Computed values

With r²SCAN+rVV10, we obtain for C12H12I2N2Zn (space group C2/c) a nearest-neighbour H–C distance of 1.08 Å, a nearest-neighbour N–C distance of 1.34 Å, a nearest-neighbour N–Zn distance of 2.03 Å and a nearest-neighbour Zn–I distance of 2.55 Å.

With r2SCAN, we obtain for epsilon-Fe5Al8 a volume scaling exponent of the magnetic moment of 1.14 and a K of 132 GPa.